Cs2VBr4Cl2 in Fmmm / HSE06 hybrid DFT / maximum absolute local magnetic moment on V (atomic-sphere integration) 0.97 μ_B
Na2MnIn2O6 in C2/m / HSE06 hybrid DFT / maximum absolute local magnetic moment on Mn (atomic-sphere integration) 2.75 μ_B
vanadium sesquioxide in P2_1/c / HSE06 hybrid DFT / maximum absolute local magnetic moment on V (atomic-sphere integration) 1.53 μ_B; vs lab value: V2O3 (phase not stated): ordered moment = 1.2 μB (for V, antiferromagnetic phase)
TlNi3O6 in C2/m / HSE06 hybrid DFT / maximum absolute local magnetic moment on Ni (atomic-sphere integration) 0.90 μ_B / maximum absolute local magnetic moment on O (atomic-sphere integration) 0.17 μ_B
PbMn2OsO8 in Cmmm / HSE06 hybrid DFT / maximum absolute local magnetic moment on Mn (atomic-sphere integration) 3.20 μ_B / maximum absolute local magnetic moment on Os (atomic-sphere integration) 0.35 μ_B / maximum absolute local magnetic moment on O (atomic-sphere integration) 0.10 μ_B
Li3Mo(PO4)2 in C2/m / HSE06 hybrid DFT / maximum absolute local magnetic moment on Mo (atomic-sphere integration) 1.79 μ_B
Ca6Ge2NS in P21/c / HSE06 hybrid DFT / maximum absolute local magnetic moment on Ge (atomic-sphere integration) 0.22 μ_B
Zn2(O2)F4 in C2/m / HSE06 hybrid DFT / maximum absolute local magnetic moment on O (atomic-sphere integration) 0.57 μ_B